Computed values

| Compound | Symmetry | System | Functional | Result |
|---|---|---|---|---|
| cerium copper oxide (Ce7Cu2O16) | No. 70 | - | r²SCAN+U | bulk modulus B_0 177 GPa |
| TiCuAg2 intermetallic | No. 129 | - | r²SCAN | shear modulus 39 GPa; Young's modulus 105 GPa |
| cesium aluminum telluride (CsAlTe2) | No. 122 | - | r²SCAN+rVV10 | mean atomic volume 38.8 Å^3/atom |
| In1 Li3 Se5 Si1 | No. 33 | - | r²SCAN+rVV10 | mean atomic volume 23.9 Å^3/atom |
| niobium oxide (Nb6O) | No. 70 | (011) surface plane | r²SCAN | work function 3.54 eV |
| calcium magnesium sulfide (CaMgS2) | No. 51 | - | r²SCAN | mass density 2.63 g/cm3; E_compound − E_competing phases 32 meV atom⁻¹; E_coh 4.46 eV atom⁻¹ |
| calcium aluminum oxide (CaAl2O4) | No. 11 | interstitial Na | the study of a defect (r²SCAN, against HSE06's band edges, with one trapped carrier's self-interaction removed) | mid-gap defect formation energy in the most favourable chemical-potential limit -0.07 eV; interstitial incorporation energy of sodium from its elemental phase, with the Fermi level at the centre of the band gap -0.26 eV |
| orthorhombic LaLuO3 | - | - | r²SCAN | mean atomic volume 14.6 Å^3/atom |
| Cu1 P3 Si2 | No. 9 | - | r²SCAN | mean atomic volume 17.8 Å^3/atom |
| yttrium ruthenium silicide (Y3Ru4Si4) | No. 139 | - | r²SCAN | mean atomic volume 17.9 Å^3/atom |
| As25 Ga27 N2 | No. 1 | - | r²SCAN | shear modulus 49 GPa; Young's modulus 121 GPa |
| Pt3Au3Zn2Al4 intermetallic | No. 164 | (01-14) surface plane | r²SCAN | γ_surf 0.95 J/m² |